Calculations on AsSeS (P21) with r2SCAN and r2SCAN+rVV10 yield a static relative permittivity of 8.4.
Calculations on Mg(HSeO3)2·4H2O (C2/c, no. 15) with r2SCAN and r2SCAN+rVV10 yield a static relative permittivity of 4.9.